First-principles data

Within HSE06, Y12AlSn3 in P4/mmm is found to have a mean density of states in a window of roughly ±0.4 eV centred on E_F of 1.059 states/eV per atom.
Within rev-vdW-DF2, Te3As4 in No. 166 (-1.5% uniaxial strain along [0001]) (remark: doubtful: the k-mesh, or the interpolation on it, may be too coarse) is found to have a mean density of states in a window of roughly ±0.4 eV centred on E_F of 0.206 states/eV per atom.
Rh6CoNiAl8 in I4/mmm (+1.5% biaxial strain in the (001) plane) was studied in HSE06, where its mean density of states in a window of roughly ±0.4 eV centred on E_F equals 0.236 states/eV per atom, its elastic strain energy equals 7.359 meV/atom and its ⟨σ_∥⟩ (tension positive) equals 5.977 GPa.
ZrPt2Sn in No. 131 was studied in r2SCAN+SOC, where its mean density of states in a window of roughly ±0.4 eV centred on E_F equals 0.547 states/eV per atom.
Within PBEsol, Ta3CuAu2Zn6 in No. 65 is found to have a mean density of states in a window of roughly ±0.4 eV centred on E_F of 0.371 states/eV per atom, an arithmetic mean of the Voigt and Reuss shear moduli of 58.32 GPa, a Hill-averaged Young's modulus of 155.7 GPa, a VRH Poisson's ratio of 0.335, a longitudinal sound speed in the polycrystalline material of 4.266 km s⁻¹ and a polycrystalline shear wave velocity of 2.127 km s⁻¹.
Tl-2212 (Ba2CaCu2Tl2O8) (+0.8% uniaxial strain along [100]) was studied in r2SCAN, where its mean density of states in a window of roughly ±0.4 eV centred on E_F equals 0.139 states/eV per atom, its elastic strain energy equals 0.288 meV/atom and its uniaxial normal stress (compression negative) equals 1.006 GPa.
Ti2Se3Te in No. 187 was studied in r2SCAN+rVV10, where its mean density of states in a window of roughly ±0.4 eV centred on E_F equals 0.548 states/eV per atom.
Within PBEsol, Mn2V3GaS8 in No. 166 (remark: not the ground state) is found to have a mean density of states in a window of roughly ±0.4 eV centred on E_F of 0.767 states/eV per atom, a spin polarization P close to the Fermi level of 51.75 %, an arithmetic mean of the Voigt and Reuss shear moduli of 9.94 GPa, a Hill-averaged Young's modulus of 28.48 GPa, an elastic modulus C11 of 70.68 GPa and an elastic modulus C12 of 61.18 GPa.
CoNiAg14 in No. 65 was studied in r2SCAN, where its mean density of states in a window of roughly ±0.4 eV centred on E_F equals 0.351 states/eV per atom, its spin polarization P close to the Fermi level equals -1.43 % and its largest local magnetic moment (spin contribution) equals 1.984 μB.
Ni5Ag3In4 in No. 156 (+3% uniaxial strain along [11-20]) was studied in r2SCAN, where its mean density of states in a window of roughly ±0.4 eV centred on E_F equals 0.583 states/eV per atom and its uniaxial normal stress (compression negative) equals 1.148 GPa.
W5Ge3 in No. 140 (-3% biaxial strain in the (001) plane) was studied in SG4, where its mean density of states in a window of roughly ±0.4 eV centred on E_F equals 0.643 states/eV per atom.
Within TASK, Hf4Se7Te in No. 156 (-4.5% biaxial strain in the (0001) plane, other dimensions held) is found to have a mean density of states in a window of roughly ±0.4 eV centred on E_F of 0.129 states/eV per atom.
VS3 in No. 2 (+3% shear strain between [100] and [010]) was studied in rVV10, where its mean density of states in a window of roughly ±0.4 eV centred on E_F equals 0.299 states/eV per atom, its largest local magnetic moment (spin contribution) equals 0.926 μB, its elastic strain energy equals 1.479 meV/atom and its shear component of the stress tensor equals 0.855 GPa.
Within r2SCAN, Ni2GaS3 in Cm (Cm order) is found to have a mean density of states in a window of roughly ±0.4 eV centred on E_F of 0.486 states/eV per atom and an energy difference ΔE with respect to the Cc ordered configuration of -31.68 meV/atom.
Within HSE06, Mg4La2AuAg in No. 38 (+3.6% biaxial strain in the (010) plane) is found to have a mean density of states in a window of roughly ±0.4 eV centred on E_F of 0.555 states/eV per atom.
Within rev-vdW-DF2, Al5Cd in Pmma is found to have a mean density of states in a window of roughly ±0.4 eV centred on E_F of 0.381 states/eV per atom.